Calculated properties

- perovskite SrTiO$_{3}$ with 1 Ti replaced by Zr in a supercell of 4 formula units, coherently strained (001) film, biaxial ε$_{∥}$ = +3%, P1 symmetry: DD-PBE0 on r2SCAN+rVV10 geometries (remark: not checked against measurements; for one orientation of the dopants; its symmetry isn't settled) theoretical band gap E$_{g}$ 4.39 eV
- the gas-phase reaction cyclo[C(CH3)CH2CH2CH2CH2CH] → cyclo[C(CH3)CHCH2CH2CH2CH] + H: ωB97M-V//PBE0-D3(BJ) (remark: not checked against measurements) Δ$_{r}$H(298 K) 355.6 kJ mol⁻¹
- α-cristobalite SiO$_{2}$(101) surface with 4.9 single silanols/nm², etch step (*O)3HfF + HCl(g) → (*O)2HfClF···*OH (HCl adding across the Hf-O back bond; Hf in place of the reacting Si atom), supercell cross-section 1.63 nm²: r2SCAN+rVV10 Hf-Cl distance at the transition state (a bond that the reaction forms) 2.76 Å, O-H distance at the transition state (a bond that the reaction forms) 1.50 Å, scissile Cl–H bond length in the transition structure 1.38 Å
- rutile TiO2 with 2 Al for Ti and 1 O vacancy in 8 formula units, lowest arrangement found, (110) film at +2% biaxial strain, space group Cm, the ideal rutile cell's axes a ≤ b, single domain at 0 K and fixed strain: DFT-LDA (remark: the same calculation in r2SCAN+rVV10 missed its lab check; the field probably drives it into or near another form; the cell is polar, so this may be a frozen ferroelectric's response; undoped rutile TiO2 comes out much too soft) relative permittivity normal to the film between −1 and +1 MV/cm 134, field-induced polarization perpendicular to the film at 1 MV/cm, for the stiffer field polarity 3.80 μC/cm², stored energy density at an out-of-plane field of 1 MV/cm in the stiffer direction 1.80 J/cm³
- gaseous Mo(O)EtCl, name: chloro(ethyl)oxomolybdenum: r2SCAN-D4//ωB97X-D3(BJ) (remark: a ground state's spin is unsure) electronic energy of the triplet state with respect to the singlet state -0.09 eV
- gaseous ZnEt2(OH2), name: aquadiethylzinc: r2SCAN-D4//ωB97X-D3(BJ) (remark: not checked against measurements) vertical ionization energy 7.86 eV, IP_ad 7.23 eV
- α-Al2O3 (R-3c), Be on Al's site, charge +3, Be relaxed off the site, no free-carrier scattering, 1e20 defects/cm³, averaged over directions: r2SCAN + T-matrix and Boltzmann transport (remark: this method missed its lab check on dopants that give free carriers; the defect's scattering is probably a little low) lattice thermal conductivity at room temperature with defect scattering from force-constant changes only 28.5 W/mK
- reaction ZrCl2* + H* → ZrCl* + HCl* on Si-terminated ZrSi2(021) (axes c < a < b): harmonic transition-state theory on r2SCAN+rVV10//rev-vdW-DF2 (remark: the same calculation in rev-vdW-DF2 missed its lab check on barriers) log10 of the forward rate constant in s⁻¹ at 200 °C, per site at unit coverages -9.9, log10 of the forward rate constant in s⁻¹ at 300 °C, per site at unit coverages -5.7, log10 of the forward rate constant in s⁻¹ at 400 °C, per site at unit coverages -2.8, log10 of the reverse rate coefficient in s⁻¹ per surface site at 300 °C, for unit coverages of the reacting species 12.8
- CF$_{3}$CH(CF$_{2}$)OH + F⁻ channel of DEA to gaseous (CF$_{3}$)$_{2}$CHOH, parent molecule: hexafluoroisopropanol: CCSD(T)//ωB97X-D3(BJ) (remark: not checked against measurements) thermochemical threshold E$_{th}$(0 K) 2.00 eV
- wurtzite GaN containing 41.7 at.% scandium relative to total cations, (0001) thin film under 0% biaxial strain, one quasirandom Ga$_{28}$Sc$_{20}$N$_{48}$ supercell, monodomain state: r2SCAN+rVV10 (remark: not checked against measurements) elastic constant C$_{11}$ 275 GPa, elastic constant C$_{12}$ 143 GPa, elastic constant C$_{13}$ 129 GPa, elastic constant C$_{33}$ 201 GPa, elastic constant C$_{44}$ 76 GPa
- stack of HfO$_{2}$ (monoclinic, (010) orientation) between TiN(001) electrodes with its oxygen content raised by 7.5 atoms/nm², Hf atom (bonded to 7 O at 2.01 to 2.23 Å; 3.4 Å from the defect's centre; 3.7 Å into the monoclinic HfO2(010) from the electrode's outer plane) at La on Hf's site (3.0 Å into the monoclinic HfO2(010) from the electrode's outer plane) in a stack: r²SCAN (remark: one small model of the interface; includes a wider rearrangement of the stack) hafnium net charge from Bader partitioning of the ground-state density 2.69 e, number of screening electrons drawn onto the core-hole atom in states within roughly 1 eV of the Fermi energy 0.06
- Rh (Fm-3m), Sb on Rh's site: GGA-PBEsol (remark: this method missed its lab check) relaxation volume 5.4 Å³, strain derivative of the formation energy under tensile biaxial strain in the (111) plane -148 meV/%, strain coefficient of the formation energy for uniaxial stress along [100], tension positive -39 meV/%
- aqueous cleavage of the Si-Si bond of Si(OSiH3)2(SiH3)-SiH3 (a cluster model of silicon under its native oxide) by HF, associative pathway, 3 additional explicit waters, etchant concentration 1 mol/L: ωB97M-V/SMD//B3LYP-D4 (remark: this method missed its lab check) overall free-energy barrier ΔG‡ (25 °C, largest climb from the reactants or any earlier minimum) 76.1 kJ mol⁻¹, decadic logarithm of the Eyring–Polanyi rate per bond in s⁻¹ at 25 °C with etchant at 1 mol dm⁻³ -0.5, log10 of the dilute-limit bimolecular TST rate constant per bond in M⁻¹ s⁻¹ at 25 °C -0.5
- ZB AlN containing 33.3% neodymium (cation basis), σ = 0, single SQS configuration, Al$_{32}$Nd$_{16}$N$_{48}$: HSE06 on r2SCAN+rVV10 geometries (remark: this method missed its lab check; 4f levels left out) theoretical band gap E$_{g}$ (counting any defect levels) 3.38 eV
- β-Si$_{3}$N$_{4}$(0001) with NH$_{2}$ and NH coverages of 6.0 and 6.0 nm⁻², band of the symmetric N-H stretch of hydrogen-bonded NH2 bonded to Si (one mode per cell) at the reacting site after the step N-H* + HfCp(NMe2)3 → N-Hf(C5H5)(NMe2)2* + HNMe2, supercell cross-section 1.5 nm²: rev-vdW-DF2 (remark: the product may have lower forms) average length of the bonds undergoing the stretching vibration 1.026 Å
- dissociation step Mo(HF)NF(ad) → MoNF(ad) + HF(ad) on β-Mo$_{2}$N(001) with mixed Mo/N termination: harmonic transition-state theory on RPBE//rev-vdW-DF2 (remark: no saddle, as the path falls straight to the products) log10 of the forward rate constant in s⁻¹ at 200 °C 13.0, log10 of the forward rate constant in s⁻¹ at 300 °C 13.1, log10 of the forward rate constant in s⁻¹ at 400 °C 13.1